- K2Cu3Si4O8Te2 [P-3m1]: r2SCAN density 3.40 g/cm3, energy above the convex hull of competing phases 145 meV per atom, cohesive energy 5.11 eV atom⁻¹, total density of states (TDOS) at E_F 0.17 per eV per atom
- Pt4Au3In [P4/mmm]: r2SCAN density 18.61 g/cm3, energy above the convex hull of competing phases 70 meV per atom, cohesive energy 4.57 eV atom⁻¹, total density of states (TDOS) at E_F 0.43 per eV per atom
- Ni3Sn-type LaAl3 [P6_3/mmc]: PBEsol density 4.21 g/cm3, energy above the convex hull of competing phases -17 meV per atom, total density of states (TDOS) at E_F 0.37 per eV per atom [observed: density 4.12 g/cm³ (X-ray density)]
- TlIO3 [R3m]: r2SCAN density 6.79 g/cm3, energy above the convex hull of competing phases -8 meV per atom, cohesive energy 2.93 eV atom⁻¹ [observed: density 6.8 g/cm³ (trigonal)]
- K2Bi(BO3)(CO3) [R-3m]: r2SCAN+rVV10 density 4.31 g/cm3, energy above the convex hull of competing phases 34 meV per atom, cohesive energy 5.17 eV atom⁻¹
- Cs2O [Pnma]: r2SCAN+rVV10 density 4.83 g/cm3, energy above the convex hull of competing phases 36 meV per atom, cohesive energy 2.63 eV atom⁻¹ [observed: Cs2O (R-3m): cohesive energy 2.5 eV per atom (atomization energy of the solid, per formula unit); Cs2O (hexagonal, R-3m): density 4.65 g/cm³ (298 K)]
- CdHf2Zr2N3 [P6_3/mmc]: r2SCAN density 10.00 g/cm3, energy above the convex hull of competing phases 40 meV per atom, cohesive energy 6.42 eV atom⁻¹, total density of states (TDOS) at E_F 0.37 per eV per atom
- Bi2SeS2 [P2_1/m]: r2SCAN+D4 density 6.39 g/cm3, energy above the convex hull of competing phases 27 meV per atom
- HgAl2S4 [Pc]: r2SCAN+rVV10 density 4.08 g/cm3, energy above the convex hull of competing phases -12 meV per atom, cohesive energy 3.92 eV atom⁻¹ [observed: HgAl2S4 (tetragonal, chalcopyrite type, I-4): density 4.11 g/cm³ (X-ray density)]
- NaTi3Ru2IrAlBi [I-4m2]: PBEsol density 8.31 g/cm3, energy above the convex hull of competing phases 60 meV per atom, total density of states (TDOS) at E_F 0.50 per eV per atom
- LiZn2GaO4 [Pmn2_1]: r2SCAN density 5.00 g/cm3, energy above the convex hull of competing phases 1 meV per atom, cohesive energy 4.27 eV atom⁻¹
- AgCd3InTeSe4 [Cm]: r2SCAN+rVV10 density 5.68 g/cm3, energy above the convex hull of competing phases 42 meV per atom, cohesive energy 2.88 eV atom⁻¹
- LaIr3B [R3m]: r2SCAN density 15.25 g/cm3, energy above the convex hull of competing phases 13 meV per atom, cohesive energy 6.98 eV atom⁻¹, total density of states (TDOS) at E_F 0.50 per eV per atom
- LiNi7Mo8O32 [Pm]: r2SCAN density 4.86 g/cm3, energy above the convex hull of competing phases 11 meV per atom, cohesive energy 5.40 eV atom⁻¹
- Ir2CuC [P6_3/mmc], spin-paired calculation: r2SCAN density 16.20 g/cm3, cohesive energy 5.96 eV atom⁻¹, total density of states (TDOS) at E_F 0.633 per eV per atom
- Fe2Ni13Te [P4/mmm]: r2SCAN density 9.21 g/cm3, energy above the convex hull of competing phases 81 meV per atom, cohesive energy 4.52 eV atom⁻¹, total density of states (TDOS) at E_F 0.99 per eV per atom
- KPdVO4 [C2/m]: r2SCAN+rVV10 density 3.89 g/cm3, energy above the convex hull of competing phases 86 meV per atom, cohesive energy 5.02 eV atom⁻¹
- Pt4CdGa4Si3 [R3m]: revTPSS density 10.05 g/cm3, total density of states (TDOS) at E_F 0.32 per eV per atom
- Pt4CuAl [Cm]: LDA density 17.38 g/cm3, energy above the convex hull of competing phases 49 meV per atom, total density of states (TDOS) at E_F 0.61 per eV per atom
- Pt2CuB [P6_3/mmc]: r2SCAN density 15.21 g/cm3, energy above the convex hull of competing phases 109 meV per atom, cohesive energy 5.49 eV atom⁻¹, total density of states (TDOS) at E_F 0.48 per eV per atom
- Sr2Sc7Hf2In3C3O2 [P4mm]: PBEsol density 5.84 g/cm3, energy above the convex hull of competing phases 86 meV per atom, total density of states (TDOS) at E_F 0.36 per eV per atom
- Cu5AuGe5BO18 [P1]: r2SCAN+U density 3.97 g/cm3, energy above the convex hull of competing phases 86 meV per atom
- TiO2 [C2/m]: r2SCAN density 4.03 g/cm3, energy above the convex hull of competing phases 48 meV per atom, cohesive energy 6.73 eV atom⁻¹ [observed: TiO2 (phase not stated): cohesive energy 1913 kJ/mol, or 6.609 eV per atom (enthalpy of atomisation at 298.15 K); TiO2 (rutile, P42/mnm): density 4.23 g/cm³ (natural mineral)]
- Al4PS2Br5 [Cmc2_1]: r2SCAN+rVV10 density 3.07 g/cm3, energy above the convex hull of competing phases 23 meV per atom, cohesive energy 3.82 eV atom⁻¹